Computed values

Formula & Symmetry & System & Method & Remark & Minimum distance from Cd to its nearest neighbors [Å] & Maximum first-shell bond length around cadmium [Å] \\
\hline
CdN6 & #5 & under 10 GPa pressure & r2SCAN meta-GGA & doubtful: two programs disagree under PBEsol & 2.183 & 2.643 \\
CdBeSe2 & #8 & - & r2SCAN meta-GGA & - & 2.624 & 2.641 \\
Cs2CaCd2Se4 & C2/m & - & r2SCAN meta-GGA & - & 2.583 & 2.779 \\
In3Cd3P3Se2S & #8 & - & HSE06 hybrid DFT & - & 2.546 & 2.670 \\